Computed values

PBEsol run on InNbO4 [P2/c], Bi substituting for In, 1 in 4 finished: substitutional energy = 1.1 eV
AM05 run on SnZnRh [F-43m], Al-on-Zn substitution, 1/8 substitution (remark: doubtful: it includes the strain energy of another functional's geometry) finished: substitutional energy = -0.7 eV
SevenNet-l3i5 (machine-learned potential) run on CuAu14Mg [P4/mmm], Ag-on-Au substitution (site 4 of 5), 1/28 substitution finished: substitutional energy = 0.2 eV
BEEF-vdW run on Zn4Mg4S5Te3 [P3m1], Bi-on-Te substitution (site 3 of 3), 1/9 substitution (remark: doubtful: it includes the strain energy of another functional's geometry) finished: substitutional energy = 2.3 eV
r²SCAN+rVV10 run on MnLa2MgO6 [R-3], Li-on-Mg substitution, 1/4 substitution finished: substitutional energy = 3.5 eV
HSE06 run on stannite Cu2HgSiTe4 [I-42m], Zn substituting for Si, 1 in 4 (remark: doubtful: it includes the strain energy of another functional's geometry) finished: substitutional energy = 0.3 eV
PET-OMAD-S (machine-learned potential) run on B2 MoW, Nb-on-W substitution, 1/16 substitution finished: substitutional energy = -0.4 eV
PBEsol run on GaIn2As2Sb [I-4m2], Pb-on-In substitution, 1/10 substitution finished: substitutional energy = 1.0 eV
LDA run on Al2Ga4BP7 [R3m], Cd-on-Ga substitution (site 4 of 4), 1/16 substitution (remark: doubtful: it includes the strain energy of another functional's geometry) finished: substitutional energy = 1.9 eV
PBEsol run on Hf4AlC2Sb [P-6m2], Ge substituting for Sb, 1 in 4 finished: substitutional energy = -0.3 eV
LDA run on Cu2CoSnSe4 [I-42m], V substituting for Sn, 1 in 4 finished: substitutional energy = 0.1 eV
r2SCAN run on SnInMg14 [P4/mmm], Ag-on-Mg substitution (site 2 of 5), 1/28 substitution finished: substitutional energy = -0.3 eV
r²SCAN+rVV10 run on Sn2TiS2Se4 [P-3m1], Cl-on-Se substitution (next to 3 Ti), 1/16 substitution (remark: doubtful) finished: substitutional energy = -1.0 eV
r2SCAN run on AlGa2N2P [P6_3mc], Si-on-P substitution, 1/6 substitution finished: substitutional energy = 1.6 eV
HSE06 run on ZnCu2SiS2Te2 [Fmm2], Cl-on-S substitution, 1/8 substitution (remark: doubtful: it includes the strain energy of another functional's geometry) finished: substitutional energy = 0.8 eV
PET-MAD-S 1.6 (machine-learned potential) run on Ir3Ga2Al [P4/mmm], Si substituting for Ga, 1 in 8 finished: substitutional energy = 0.1 eV
BEEF-vdW run on Sn3O4 [P21/c], Si substituting for Sn (3-fold site), 1 in 12 (remark: doubtful: it includes the strain energy of another functional's geometry) finished: substitutional energy = -0.5 eV
PBEsol run on SnY3Te2 [C2/m], Zr-on-Y substitution (site 2 of 2), 1/15 substitution finished: substitutional energy = 1.5 eV
PET-MAD-S 1.6 (machine-learned potential) run on Sn2Pt3 [Cmcm], Cd-on-Sn substitution (7-fold site), 1/12 substitution finished: substitutional energy = 0.9 eV
PBEsol run on CuAgY [I4mm], Sr-on-Y substitution, 1/9 substitution finished: substitutional energy = 1.1 eV
r2SCAN run on Y3CuO6 [P-1], Lu substituting for Y (6-fold site), 1 in 9 finished: substitutional energy = 0.1 eV
r2SCAN run on L12 Cu3Au [Pm-3m], Mg-on-Cu substitution, 1/24 substitution finished: substitutional energy = -0.6 eV
r²SCAN+SOC run on TiW3Ta2C6 [P4mm], Ge-on-C substitution (next to 4 Ta and 2 W), 1/24 substitution finished: substitutional energy = 4.4 eV
PBEsol run on B1 lead(II) telluride, Zn-on-Pb substitution, 1/16 substitution finished: substitutional energy = 0.7 eV
r2SCAN run on InTlBr3 [R3], Hg-on-In substitution (site 2 of 2), 1/6 substitution finished: substitutional energy = 1.7 eV
PET-OMat-S (machine-learned potential) run on ZrVRh6 [P4/mmm], W substituting for V, 1 in 4 finished: substitutional energy = 0.3 eV
r2SCAN run on Ni5Ba6O15 [R32], Ag-on-Ni substitution (site 2 of 3), 1/5 substitution finished: substitutional energy = 3.9 eV
HSE06 run on V6WSi [Pm-3], Ti substituting for V, 1 in 24 finished: substitutional energy = 0.3 eV
r2SCAN run on PtCo2Ti [P4_2/mmc], Zr-on-Ti substitution, 1/8 substitution (remark: doubtful: it includes the strain energy of another functional's geometry) finished: substitutional energy = 0.2 eV
PET-MAD-S 1.6 (machine-learned potential) run on chalcopyrite ZnSiSb2, P-on-Sb substitution, 1/32 substitution finished: substitutional energy = -0.3 eV
r2SCAN run on Au3TaSe4 [P-43m], Zr substituting for Ta, 1 in 4 finished: substitutional energy = -1.1 eV
PET-OMAD-S (machine-learned potential) run on Ir4LaSe8 [R-3m], Br-on-Se substitution (site 1 of 2), 1/16 substitution finished: substitutional energy = -0.2 eV